DFT results

Ag2WS4 (space group P-42m, tetragonal) by r2SCAN and r2SCAN+rVV10 → static permittivity 5.3
chalcopyrite BeGeN2, mobile electrons by r2SCAN+SOC → Seebeck coefficient at 900 K (doping 1e+18 per cm³) -611 μV/K, Seebeck coefficient at 900 K (doping 1e+19 per cm³) -414 μV/K, Seebeck coefficient at 900 K (doping 1e+20 per cm³) -225 μV/K, Seebeck coefficient at 900 K (doping 1e+21 per cm³) -83 μV/K